A N_O center (site 3 of 6) in CuZnO2 (space group P3m1, no. 156) (sublattice concentration 1/18) was studied in SevenNet-0 (machine-learned potential), where its substitution energy equals 3.61 eV.
A Si_P center in AlB3P2Sb2 (space group Cmm2, no. 35) (sublattice concentration 1/8) was studied in r²SCAN, where its substitution energy equals 0.71 eV.
Within GGA-PBEsol, Sn substituting for Ga (6-fold site) in alpha-Ga4GeO8 (space group C2/m) (1 in 8) is found to have a substitution energy of 2.07 eV.
Within GGA-PBEsol, a Na_Mg center in MgGaAlO4 (space group Imma, no. 74) (sublattice concentration 1/4) (remark: doubtful: it includes the strain energy of another functional's geometry) is found to have a substitution energy of 4.75 eV.
A Ba_Sr center in SrHfP2 (space group R-3m, no. 166) (sublattice concentration 1/7) was studied in GGA-PBE (remark: doubtful: it includes the strain energy of another functional's geometry), where its substitution energy equals 0.49 eV.
Within revTPSS, Ag substituting for Pd in FePdSi4 (space group R-3m) (1 in 4) (remark: doubtful: it includes the strain energy of another functional's geometry) is found to have a substitution energy of 2.01 eV.
Mn substituting for W (next to 2 C and 4 N) in Nb2W2CN3 (space group Pm) (1 in 6) was studied in GGA-PBEsol, where its substitution energy equals 0.43 eV.
A P_S center in ordered SnS0.5Se1.5 (space group P3m1, no. 156) (sublattice concentration 1/4) was studied in LDA (remark: doubtful: it includes the strain energy of another functional's geometry), where its substitution energy equals 1.56 eV.
Within LDA, a Sb_Sn center in ordered Sn0.5Ge0.5S2 (space group P3m1, no. 156) (sublattice concentration 1/4) (remark: doubtful: it includes the strain energy of another functional's geometry) is found to have a substitution energy of 0.81 eV.
A Si_Sb center in paraelectric SbSI (sublattice concentration 1/8) was studied in LDA (remark: doubtful: it includes the strain energy of another functional's geometry), where its substitution energy equals 0.82 eV.
O substituting for N (next to 3 Ta and 3 W) in TiTaWN3 (space group P3m1) (1 in 12) was studied in SCAN (remark: doubtful: it includes the strain energy of another functional's geometry), where its substitution energy equals -0.10 eV.
Within r²SCAN, a Ca_Sc center in ScIn3O6 (space group R3, no. 146) (sublattice concentration 1/4) is found to have a substitution energy of 4.44 eV.
Within PET-MAD-S 1.6 (machine-learned potential), a Ca_La center in LiLaSb2 (space group P4/nmm, no. 129) (sublattice concentration 1/8) is found to have a substitution energy of 1.10 eV.
Pb substituting for In in Ti2InN (space group P63/mmc) (1 in 8) was studied in PET-MAD-S 1.6 (machine-learned potential), where its substitution energy equals 0.74 eV.
A P_S center (site 2 of 3) in LiTi3S6 (space group P-3m1, no. 164) (sublattice concentration 1/18) was studied in PBE+D3(BJ), where its substitution energy equals 2.05 eV.
Within PBE+D3(BJ), Ge substituting for As (site 4 of 4) in GaAl4As4Sb (space group Cm) (1 in 12) (remark: doubtful: it includes the strain energy of another functional's geometry) is found to have a substitution energy of 1.39 eV.
A Mn_Hf center in ordered Hf0.5Ti0.5Si (space group P2_1/m, no. 11) (sublattice concentration 1/8) was studied in GGA-PBE, where its substitution energy equals 1.94 eV.
Within GGA-PBEsol, a Mo_W center in TiWCS (space group P-6m2, no. 187) (sublattice concentration 1/8) is found to have a substitution energy of -0.54 eV.
A P_Si center (next to 4 Sn) in Si3GeSn2 (space group Imm2, no. 44) (sublattice concentration 1/15) was studied in RPBE (remark: doubtful: it includes the strain energy of another functional's geometry), where its substitution energy equals 0.01 eV.
Within PET-OMat-S+D3(BJ) (machine-learned potential), a Ti_Hf center in HfZr2S6 (space group P-3m1, no. 164) (sublattice concentration 1/4) is found to have a substitution energy of 1.14 eV.
An As_S center (site 3 of 3) in ordered MoS0.75Se1.25 (space group P3m1, no. 156) (sublattice concentration 1/9) was studied in PET-MAD-S 1.6+D3(BJ) (machine-learned potential), where its substitution energy equals 1.45 eV.
Ni substituting for Pt in L12 YPt3 (space group Pm-3m) (1 in 24) was studied in GGA-PBEsol, where its substitution energy equals 0.90 eV.
S substituting for P in Al4PAs3 (space group Pmm2) (under -2.4% of biaxial strain in the (001) plane, 1 in 4) was studied in GGA-PBEsol, where its substitution energy equals 0.28 eV.
Within r²SCAN, an Al_Zn center in ordered Mg0.5Zn0.5O (space group R-3m, no. 166) (sublattice concentration 1/8) is found to have a substitution energy of -1.18 eV.